Simulation summary

| Compound | Space group | Case | Theory | Result |
|---|---|---|---|---|
| Si2GeSn | P3m1 | +2.25% uniaxial strain along [11-20], other dimensions held | GFN1-xTB (tight binding) | strain energy E<sub>s</sub> 3.950 meV/atom; tension-positive uniaxial stress 2.163 GPa |
| VTiNbO<sub>6</sub> | Cm, No. 8 | - | GGA-PBE | maximum atom-resolved spin moment 1.632 Bohr magnetons |